DFT results

DFT (r2SCAN) run on cubic AlP, Mg in an interstitial position, charge state +2 finished: Mg–P interatomic distance (4 closest P neighbours) = 2.42 Å, force constant k of the Mg–P stretch (4 nearest P atoms) = 5.4 eV/Å², Mg–Al interatomic distance (6 closest Al neighbours) = 2.88 Å, force constant k of the Mg–Al stretch (6 nearest Al atoms) = 2.3 eV/Å²